Task: estimate the DFT-r2SCAN result for dilithium sulfide(10-11) surface (P63/mmc, #194) (remark: perhaps lowered by a distortion).
Answer: surface energy 0.3 J/m²

Task: estimate the DFT-r2SCAN result for FeCo4Ni4 (P-3m1, #164).
Answer: shear modulus 95 GPa and Young's modulus 247 GPa

Task: estimate the G0W0 from HSE06 result for Ca2VO4 (Pbam).
Answer: least direct gap within one spin by G0W0 from HSE06 3.85 eV, splitting of the conduction edge between the spins by G0W0 from HSE06 0.52 eV, band gap by G0W0 from HSE06 3.72 eV and splitting of the valence edge between the spins by G0W0 from HSE06 1.26 eV

Q: What does DFT-PBEsol give for Pd4InSi(100) surface (Pnma, #62)?
A: The surface energy is 1.5 J/m².

Q: What does DFT-PBEsol give for Zr5H8 (I4/m, #87)?
A: The volume is 10 Å³ per atom.

Task: estimate the GW (G0W0 from HSE06) result for ZnInSbTe (R3m, #160).
Answer: theoretical band gap 1.3 eV

Task: estimate the DFT-r2SCAN result for Li4Pt3Si (R32, #155).
Answer: energy of formation -0.8 eV per atom

Q: What does derived from G0W0 from HSE06 give for BaPtI6 (R-3, #148)?
A: The widening of HSE06's gap by G0W0 is 0.84 eV.